DFT results

Formula  Space group  Theory  Result
C10H18O6  P21/c  r2SCAN+rVV10 shifted to the HSE06 gap  zero-frequency electronic refractive index 1.61; high-frequency relative permittivity 2.59; 589 nm refractive index 1.62; optical anisotropy Δn in the long-wavelength limit 0.023; Δn at 589 nm 0.024; Abbe number 78
Ni15PtZn4  P4/mmm  DFT (r2SCAN)  volume magnetization μ0M 0.42 T; DOS spin polarization at EF -53 %
Ba2GeF8  C2/m  DFT (r2SCAN)  electron mass 13° off the a-axis 0.61 m₀; electron effective mass me* along the b direction 0.67 m₀; conduction-band effective mass at 13° from the normal to the (001) plane 0.68 m₀
ordered ZrZnIn0.5Al0.5  P-6m2  DFT (r2SCAN)  L* (CIELAB colour) 74; CIE a* 2; CIELAB b* 5; chroma (C*ab) 5
LaRu3B2  P6/mmm  DFT (r2SCAN)  L* (CIELAB colour) 72; CIE a* 8; CIELAB b* 0.00; chroma (C*ab) 8
tin monoxide (SnO)  Pca21  r2SCAN+rVV10  hole effective mass along the b axis 0.61 m₀; m*h,a 1.3 m₀; mh* along c 1.4 m₀
Y5Si3H  P63/mcm  DFT (r2SCAN)  yttrium 4d occupation number per atom 2.1; occupied Y 4d band center relative to the Fermi level -2.25 eV; silicon 3p occupation number per atom 3.2; occupied Si 3p band center relative to the Fermi level -2.17 eV; hydrogen 1s occupation number per atom 1.2; occupied H 1s band center relative to the Fermi level -5.44 eV
LaAuTe2  P-421m  r2SCAN + spin-orbit coupling  valence-band spin splitting 44 meV; coefficient α of the SOC-induced valence-band spin splitting 0.93 eV Å; conduction-electron spin splitting 7 meV; linear spin-splitting coefficient of the conduction band 0.39 eV Å
Rb3MgGe2Br9  P-3m1  hybrid DFT (HSE06)  calculated electronic band gap 2.51 eV
Rb2La2PuO6  C2/m  DFT (r2SCAN)  distance between the nearest plutonium and oxygen atoms 2.20 Å; distance between the nearest lanthanum and oxygen atoms 2.39 Å; distance between the nearest rubidium and oxygen atoms 2.97 Å
chromium arsenide (CrAs)  P63/mmc  DFT (r2SCAN)  mean interband ε″ (800–2500 nm) 20
Ta2Te2Se  C2/m  r2SCAN+rVV10  ħω_p 2.38 eV; rms band velocity at the Fermi level 3.65 ×10⁵ m/s; resistivity–mean free path product (ρλ) 34.4 ×10⁻¹⁶ Ω m²; lowest free-carrier plasma energy 0.75 eV; ħω_p (max) 3.69 eV; figure of merit ρλ along the optimal transport axis 15.3 ×10⁻¹⁶ Ω m²
Mg3Fe2Si3O12 garnet  -  r2SCAN+U  E_hull 70 meV/atom; D_calc 3.85 g/cm³
SrEuTl2  P4/mmm  DFT (r2SCAN)  product of resistivity and electron mean free path along the least favourable axis 23.4 ×10⁻¹⁶ Ω m²
CoNi6Rh2  C2/m  DFT (r2SCAN)  V/N 11.4 Å³/atom
Ti2CrIr2AuAl2  P-4m2  DFT (r2SCAN)  titanium 3d occupation number per atom 2.9; occupied Ti 3d band center relative to the Fermi level -2.68 eV; chromium 3d occupation number per atom 5.2; occupied Cr 3d band center relative to the Fermi level -1.92 eV; iridium 5d occupation number per atom 8.1; occupied Ir 5d band center relative to the Fermi level -3.59 eV
TaMo3  Immm  DFT (r2SCAN)  interband contribution to ε2 at 3 eV 24; interband contribution to ε2 at 5 eV 21
Zr3Ta4  I4/mmm  DFT (r2SCAN)  ħω_p 5.08 eV; rms band velocity at the Fermi level 4.23 ×10⁵ m/s; resistivity–mean free path product (ρλ) 8.43 ×10⁻¹⁶ Ω m²; lowest free-carrier plasma energy 3.47 eV; ħω_p (max) 5.72 eV; figure of merit ρλ along the optimal transport axis 6.60 ×10⁻¹⁶ Ω m²
Hf6CrRu5  Immm  DFT (r2SCAN)  average Bader volume per Hf atom 13.3 Å³; average Bader volume per Cr atom 15.7 Å³; average Bader volume per Ru atom 21.5 Å³
NaPrTiO4  P4/nmm  r2SCAN shifted to the HSE06 gap  zero-frequency electronic refractive index 2.00; high-frequency relative permittivity 4.00; 589 nm refractive index 2.04; optical anisotropy Δn in the long-wavelength limit 0.061; Δn at 589 nm 0.060; Abbe number 33
CdFe(SO4)2  C2/m  r2SCAN+U  cadmium 4d occupation number per atom 10; barycentre of the filled part of the Cd 4d band referenced to the valence band edge Ev -7.56 eV; iron 3d occupation number per atom 6.2; barycentre of the filled part of the Fe 3d band referenced to the valence band edge Ev -3.13 eV; sulfur 3p occupation number per atom 1.2; barycentre of the filled part of the S 3p band referenced to the valence band edge Ev -7.75 eV
Sr4Pd5PtP6  Immm  DFT (r2SCAN)  palladium 4d occupation number per atom 9.3; occupied Pd 4d band center relative to the Fermi level -3.30 eV; platinum 5d occupation number per atom 9.0; occupied Pt 5d band center relative to the Fermi level -3.50 eV; phosphorus 3p occupation number per atom 3.9; occupied P 3p band center relative to the Fermi level -3.83 eV
ScZr2SnC  P4/mmm  DFT (r2SCAN)  scandium 3d occupation number per atom 1.9; occupied Sc 3d band center relative to the Fermi level -2.43 eV; zirconium 4d occupation number per atom 3.1; occupied Zr 4d band center relative to the Fermi level -2.61 eV; tin 5s occupation number per atom 1.3; occupied Sn 5s band center relative to the Fermi level -8.47 eV
C4H14Cl2NO8Sm  P21  r2SCAN+rVV10  average N Bader charge -1.13 e; average H Bader charge 0.48 e; average Sm Bader charge 2.38 e; average C Bader charge 0.95 e; average O Bader charge -1.28 e; average Cl Bader charge -0.75 e
La7AsBr12  R-3  r2SCAN+rVV10  DOS(EF) 0.26 per eV per atom
HoCoC2  Amm2  DFT (r2SCAN)  product of resistivity and electron mean free path along the least favourable axis 32.9 ×10⁻¹⁶ Ω m²
Ba3Rh2Zn  P21/c  DFT (r2SCAN)  distance between the nearest rhodium and zinc atoms 2.46 Å; distance between the nearest barium and rhodium atoms 2.94 Å
K3La3HfSe8  R-3m  r2SCAN+rVV10  effective mass of electrons in the (001) plane 0.50 m₀; c-axis electron effective mass 2.4 m₀
Sc4Hf3TaN8  R-3m  DFT (r2SCAN)  formation energy from the elements -2.01 eV atom⁻¹
Y3Mg3Cu2Ag  P-62m  DFT (r2SCAN)  optical dielectric constant (real part, 633 nm) -10; imaginary dielectric function ε2(633 nm) 18
RbNb4O6  P4/mmm  DFT (r2SCAN)  formation energy from the elements -2.46 eV atom⁻¹
BaPtSeO6  P312  DFT (r2SCAN)  VB1–VB2 splitting 0.13 eV